Simulation summary

aluminum nitride (P6_3mc), ordered alloy with Mn substituting for 1 of 8 Al atoms, wurtzite structure, neutral Al7MnN8 cell of symmetry P3m1, in tension along [0001], other stresses relaxed by r2SCAN -> smallest aluminum–nitrogen separation at maximum stress between atoms that were neighbours at zero strain 1.86 Å, maximum Al–N bond length at peak stress (bonds as defined in the unstrained crystal) 2.29 Å, smallest manganese–nitrogen separation at maximum stress between atoms that were neighbours at zero strain 1.98 Å, maximum Mn–N bond length at peak stress (bonds as defined in the unstrained crystal) 2.33 Å